Calculated properties

Crystal  System  Method  Remark  EIS − E(DB⁰) − E(H2, gas) [eV]  ETS − E(DB⁰) − E(H2, gas) [eV]  Final-state energy, EFS, with the bare neutral dangling bond and H2 in the gas phase as the energy zero [eV]  Reaction energy from isolated reactants to isolated products [eV]
dangling bond on an N atom bonded to two Si, near Si3N4/polar-GaN interfaces  3.3 Å into the amorphous Si3N4 from interface 1, the Ga face, (0001), of GaN against Si3N4, total charge 0, reaction: N• + H2 → N-H + H  HISS  one path at one site in one model; not checked against measurements  0.43  0.81  -0.17  -0.34